rhombohedral F₃Fe [R3̄c, No. 167], start: HSE06 by G0W0 from HSE06 => band gap by G0W0 from HSE06 7.97 eV, least direct gap within one spin by G0W0 from HSE06 7.99 eV, splitting of the conduction edge between the spins by G0W0 from HSE06 0.00 eV, splitting of the valence edge between the spins by G0W0 from HSE06 0.00 eV
FeMoO₆Y₂ [P2₁/c, No. 14], start: HSE06 by G0W0 from HSE06 => band gap by G0W0 from HSE06 1.94 eV, least direct gap within one spin by G0W0 from HSE06 1.94 eV, splitting of the conduction edge between the spins by G0W0 from HSE06 0.96 eV, splitting of the valence edge between the spins by G0W0 from HSE06 2.16 eV
Fe2GaVO6 [R3], start: HSE06 by G0W0 from HSE06 => band gap by G0W0 from HSE06 2.23 eV, least direct gap within one spin by G0W0 from HSE06 2.30 eV, splitting of the conduction edge between the spins by G0W0 from HSE06 1.78 eV, splitting of the valence edge between the spins by G0W0 from HSE06 1.77 eV
Fe₂Mg₃Ni₃O₉ [P31m, No. 157], start: HSE06 by G0W0 from HSE06 => band gap by G0W0 from HSE06 4.11 eV, least direct gap within one spin by G0W0 from HSE06 4.12 eV, splitting of the conduction edge between the spins by G0W0 from HSE06 1.97 eV, splitting of the valence edge between the spins by G0W0 from HSE06 0.06 eV
NiO₄Te [P2₁/c, No. 14], start: HSE06 by G0W0 from HSE06 => band gap by G0W0 from HSE06 3.33 eV, least direct gap within one spin by G0W0 from HSE06 3.36 eV, splitting of the conduction edge between the spins by G0W0 from HSE06 0.00 eV, splitting of the valence edge between the spins by G0W0 from HSE06 0.00 eV
CuCdO2 [Cmme], start: HSE06 by G0W0 from HSE06 => band gap by G0W0 from HSE06 2.32 eV, least direct gap within one spin by G0W0 from HSE06 2.32 eV, splitting of the conduction edge between the spins by G0W0 from HSE06 0.00 eV, splitting of the valence edge between the spins by G0W0 from HSE06 0.00 eV